the gas-phase dissociative ionization e⁻ + Ta(O)Me3 → TaMe3⁺ + O + 2 e⁻ was studied in CCSD(T)//ωB97X-D3(BJ) (remark: not checked against measurements), where its thermochemical threshold energy at 0 K equals 15.00 eV. the electron-impact fragmentation of SiFClBr2 gas into the cation SiClBr2⁺ and the atomic anion F⁻ was studied in B2GP-PLYP-D3(BJ)//ωB97X-D3(BJ) (remark: not checked against measurements), where its thermochemical threshold energy at 0 K equals 10.68 eV. the gas-phase dissociative electron attachment e⁻ + GeEt2 → GeEt⁻ + C2H5 was studied in CCSD(T)//ωB97X-D3(BJ) (remark: not checked against measurements), where its thermochemical threshold energy at 0 K equals 1.70 eV. Within ωB97M-V//ωB97X-D3(BJ), the gas-phase dissociative ionization e⁻ + Zr(CH2Ph)Cl3 → Zr(CH2Ph)Cl2⁺ (rearranged) + Cl + 2 e⁻ (remark: not checked against measurements) is found to have a thermochemical threshold energy at 0 K of 10.63 eV. the dissociative (e,2e) ionization of gas-phase Ru(CO)2 to CO⁺ and neutral Ru(CO) was studied in B2GP-PLYP-D3(BJ)//ωB97X-D3(BJ) (remark: not checked against measurements), where its thermochemical threshold energy at 0 K equals 16.11 eV. the gas-phase dissociative electron attachment e⁻ + TiCpF3 → TiCpF2 + F⁻ was studied in r2SCAN-D4//ωB97X-D3(BJ) (remark: not checked against measurements), where its thermochemical threshold energy at 0 K equals 2.33 eV. Within ωB97M-V//ωB97X-D3(BJ), the gas-phase dissociative ionization e⁻ + InMe2(SiCl3) → InMe(SiCl3) + CH3⁺ + 2 e⁻ (remark: not checked against measurements) is found to have a thermochemical threshold energy at 0 K of 12.45 eV. the gas-phase ion-pair formation e⁻ + InCl2(SMe) → InCl(SMe)⁺ + Cl⁻ + e⁻ was studied in PBE0-D3(BJ)//ωB97X-D3(BJ) (remark: not checked against measurements), where its thermochemical threshold energy at 0 K equals 7.57 eV.